Task: estimate the r2SCAN+D3(BJ) result for Sr3CaSe4 (space group Pm-3m) (remark: doubtful: it includes the strain energy of another functional's geometry).
Answer: enthalpy of mixing ΔH_mix from the Fm-3m end members SrSe and CaSe 20.05 meV per atom